Q: What does DFT-HSE06 give for an Al-for-B substitution next to a B-on-N antisite defect in hexagonal BN (at the measured lattice, charge -1, spin 1/2, about Cs symmetry, nucleus: N with 3 B at 1.46 to 1.59 Å and 1 Al at 2.05 Å, 2.86 Å from the atom with the most spin)?
A: The ¹⁴N Fermi contact hyperfine constant is 2.11 MHz, the axial part b of the ¹⁴N hyperfine interaction (A∥ = a_iso + 2b) is 0.36 MHz, the e²Qq/h (¹⁴N) is -0.46 MHz, the EFG asymmetry (Vxx − Vyy)/Vzz is 0.00, the Voronoi spin population of the atom is 0.004 electrons and the PAW-sphere s spin population of the atom is 0.001 electrons.

Q: What does r2SCAN on HSE06 geometries give for a Sr-for-Al substitution in AlN (charge +1, spin 1, about Cs symmetry, nucleus: N with 4 Al at 1.86 to 1.91 Å, 2.77 Å from the atom with the most spin, mean of 2 alike) (remark: in a test radical the isotropic part was over 25% off the all-electron value)?
A: The ¹⁴N Fermi contact hyperfine constant is 2.71 MHz and the axial part b of the ¹⁴N hyperfine interaction (A∥ = a_iso + 2b) is 1.81 MHz.